Calculated properties

We ran r²SCAN ΔSCF on r²SCAN+rVV10 geometries on a Si atom (in a molecule with no bond to the surface; bonded to N and 3 C) of intact adsorbed SiMe3(NMe2) on Ru(0001) with 1 ML of H in fcc sites (coverage 0.99 per nm²) (remark: not checked against measurements) and found that its initial-state part of the Si 2p3/2 shift (relative to Si bonded to N and 3 C in gaseous SiMe3(NMe2), after adding the adsorbate-free surface's work function) is 0.61 eV.